[r²SCAN] Cl3ErO12 (space group P6_3/m): shear elastic modulus = 20.4 GPa, E = 51.4 GPa, Poisson ratio = 0.26, calculated density = 3.78 g/cm³, bulk modulus (K) = 28.8 GPa, elastic anisotropy index Aᵁ = 2.0
[r²SCAN] AlPdPt6 (space group P4/mmm): bulk modulus = 248 GPa